Calculations on SiC [P3m1, trigonal] with LDA yield a lowest zone-center optical phonon frequency (negative if imaginary) of 165.1 cm⁻¹.
With PBEsol, we obtain for CoNi5 [Cmmm, orthorhombic] a lowest zone-center optical phonon frequency (negative if imaginary) of 193.7 cm⁻¹.
Calculations on YZrIr2Al [I-4m2, tetragonal] (uniaxially strained by +1.2% along [001]) with PET-OMat-S (machine-learned potential) yield a lowest zone-center optical phonon frequency (negative if imaginary) of 87.57 cm⁻¹.
Calculations on Sr4CaTe5 [I4/mmm, tetragonal] with PBEsol yield a lowest zone-center optical phonon frequency (negative if imaginary) of 30.54 cm⁻¹, an ε∞ (isotropic average) of 6.336 and a static refractive index n(0) averaged over directions of 2.517.
With PBEsol, we obtain for Hf5Ta [P-62m, hexagonal] a lowest zone-center optical phonon frequency (negative if imaginary) of 54.42 cm⁻¹.
Calculations on NbW3Al4 [Pm] (on the lattice of Ti3NbAl4) with MACE-MPA-0 (machine-learned potential) yield a lowest zone-center optical phonon frequency (negative if imaginary) of 60.82 cm⁻¹.
With PBEsol, we obtain for Zr2N2O [I4/mmm, tetragonal] a lowest zone-center optical phonon frequency (negative if imaginary) of 163.2 cm⁻¹.
Calculations on Cs2MoF5 [P4/mmm, tetragonal] (+1.5% (001) biaxial strain, out-of-plane dimension fixed) with r²SCAN (remark: not the ground state) yield a lowest zone-center optical phonon frequency (negative if imaginary) of 41.53 cm⁻¹.
Calculations on WMo2 [P-1, triclinic] (-3% (010) biaxial strain) with EAM (force field) yield a lowest zone-center optical phonon frequency (negative if imaginary) of 118.2 cm⁻¹.
Calculations on Zn2Sn2S3Se [R3m, rhombohedral] with r²SCAN (remark: doubtful: it relaxed to a cell whose proportions differ from the given one's by over 8%) yield a lowest zone-center optical phonon frequency (negative if imaginary) of 13.99 cm⁻¹, an ε∞ (isotropic average) of 6.252 and a static refractive index n(0) averaged over directions of 2.500.
With HSE06, we obtain for CdCN2 [R-3m, rhombohedral] (shear strain of +1.5% between the [0001] and [11-20] directions) a lowest zone-center optical phonon frequency (negative if imaginary) of 180.4 cm⁻¹.
Calculations on D019 Fe3Sn (shear strain of +5.4% between the [11-20] and [0001] directions) with PBEsol yield a lowest zone-center optical phonon frequency (negative if imaginary) of 105.8 cm⁻¹.
Calculations on Y6WO12 [R-3, rhombohedral] (uniaxially strained by -1.2% along [0001]) with PET-MAD-S 1.6 (machine-learned potential) yield a lowest zone-center optical phonon frequency (negative if imaginary) of 110.7 cm⁻¹.
Calculations on CdBe4S2Se3 [Imm2, orthorhombic] (uniaxially strained by -3% along [010]) with r²SCAN yield a lowest zone-center optical phonon frequency (negative if imaginary) of 48.45 cm⁻¹, an ε∞ (isotropic average) of 5.673 and a static refractive index n(0) averaged over directions of 2.382.
With PBEsol, we obtain for Na3Ag2AuF6 [C2/m, monoclinic] (+1.6% (001) biaxial strain, out-of-plane dimension fixed) a lowest zone-center optical phonon frequency (negative if imaginary) of 17.94 cm⁻¹, an ε∞ (isotropic average) of 3.393 and a static refractive index n(0) averaged over directions of 1.842.
With HSE06, we obtain for Ti3Te2Se [R32] a lowest zone-center optical phonon frequency (negative if imaginary) of 122.8 cm⁻¹.